Simulation summary

When Mn₂VNb (space group Fm3̄m) is calculated with DFT (r2SCAN) (remark: doubtful: a missing or small moment may come from starting with too little spin, or none), the average DOS within approximately ±0.2 eV of the Fermi level is 0.344 states/eV per atom, the avg. Fermi velocity vF is 3.881 10⁵ m/s, the polycrystalline shear modulus in the Voigt-Reuss-Hill approximation is 113.7 GPa, the Young's modulus (Voigt–Reuss–Hill average) is 294.9 GPa, the elastic tensor component C11 is 483.1 GPa and the elastic tensor component C12 is 121.4 GPa.

When Fe₂Pb₂OS₂F₂ (space group I4/mmm) (using the Ba₂Fe₂OS₂F₂ cell parameters) is calculated with DFT (LDA), the average DOS within approximately ±0.2 eV of the Fermi level is 0.530 states/eV per atom, the spin polarization around the Fermi energy is -62.95 % and the largest on-site spin moment is 3.352 Bohr magnetons.

When Sn₃CuO₄ (space group Amm2) (using the CdSn₃O₄ cell parameters) is calculated with HLE17, the average DOS within approximately ±0.2 eV of the Fermi level is 0.303 states/eV per atom.

We ran HISS on AgLaTe (space group P4/nmm) and found that its average DOS within approximately ±0.2 eV of the Fermi level is 0.209 states/eV per atom.

When TiAl4 (space group R-3m) is calculated with MS1, the average DOS within approximately ±0.2 eV of the Fermi level is 0.486 states/eV per atom.

We ran rVV10 on ZrTi₂S₃Se₃ (space group P3m1) (at p = 2 GPa) and found that its average DOS within approximately ±0.2 eV of the Fermi level is 0.258 states/eV per atom.

We ran DFT (PBEsol) on V₂TaC₂ (space group R3̄m) and found that its average DOS within approximately ±0.2 eV of the Fermi level is 0.521 states/eV per atom, its polycrystalline shear modulus in the Voigt-Reuss-Hill approximation is 140.7 GPa, its Young's modulus (Voigt–Reuss–Hill average) is 356.5 GPa, its elastic tensor component C11 is 497.6 GPa, its elastic tensor component C12 is 114.3 GPa and its elastic tensor component C13 is 155.5 GPa.

We ran LAK on VMoSe₂Te₂ (space group P3m1) and found that its average DOS within approximately ±0.2 eV of the Fermi level is 0.141 states/eV per atom, its spin polarization around the Fermi energy is 19.50 % and its largest on-site spin moment is 1.153 Bohr magnetons.